First-principles data

Compound, Symmetry, Functional, E_f [eV atom⁻¹]
InGa2AlP2As2, Cm, HSE06 hybrid DFT, -0.48